Computed values

According to r2SCAN+rVV10, C₂H₅N₂Cl (space group Cmc2₁) has a me* of 2.90 mₑ.
At the r2SCAN+rVV10 level, CrBrF6 (space group P21) shows a me* of 12.00 mₑ.
At the r2SCAN level, Fr₂(NO₂)(NO₃) (space group Ima2) shows a me* of 5.90 mₑ.
At the r2SCAN level, AgOsF₆ (space group R3̄) shows a me* of 20.00 mₑ.
At the r2SCAN+U level, Nd₂Mo₂O₇ (space group I4₁/a) shows a me* of 1.70 mₑ.
According to r2SCAN+rVV10, LiPb₂NpTe₄ (space group P2/m) has a me* of 0.47 mₑ.
At the r2SCAN+U level, Co₃OF₅ (space group P1̄) shows a me* of 7.80 mₑ.
According to r2SCAN, Li₃Y₂TiS₆ (space group C2/m) has a me* of 1.00 mₑ.
At the r2SCAN+rVV10 level, ordered Cs₀.₅K₀.₅I (space group R3̄m) shows a me* of 0.35 mₑ.
At the r2SCAN+U level, MgNiMn₃O₈ (space group R3̄m) shows a me* of 1.50 mₑ.
At the r2SCAN level, Rb₂IClF₆ (space group P1) shows a me* of 5.40 mₑ.
At the r2SCAN level, MgTa₂O₆ (space group P321) shows a me* of 2.30 mₑ.
At the r2SCAN level, MgHfNi₂Bi₂ (space group I4̄2d) shows a me* of 0.64 mₑ.
According to r2SCAN, RaNi₂S₄ (space group P2₁/m) has a me* of 1.40 mₑ.
At the r2SCAN level, RbBi(SCN)₄ (space group P2₁2₁2) shows a me* of 1.60 mₑ.
At the r2SCAN+rVV10 level, SrAgBiSe3 (space group P21/m) shows a me* of 0.30 mₑ.
According to r2SCAN, Li₅TaO₅ (space group C2/c) has a me* of 0.78 mₑ.
At the r2SCAN+rVV10 level, Rb₅Au₂OCl (space group Immm) shows a me* of 0.84 mₑ.
At the r2SCAN level, Fr2NaAlH6 (space group Fm-3m) shows a me* of 0.38 mₑ.
According to r2SCAN, Li₂YPuO₆ (space group R3̄) has a me* of 13.00 mₑ.
At the r2SCAN+U level, LuCoO2 (space group R-3m) shows a me* of 0.59 mₑ.
At the r2SCAN level, Ba3Ti4Ta4O21 (space group C2/c) shows a me* of 0.83 mₑ.
At the r2SCAN level, P₂SeO₇ (space group Pa3̄) shows a me* of 1.50 mₑ.
According to r2SCAN, ziesite (Cu₂V₂O₇) has a me* of 3.60 mₑ.